- InGaAlP3 (Imm2), (010) surface, 6.0 Å film: optB88-vdW conduction band minimum below the vacuum level 4.89 eV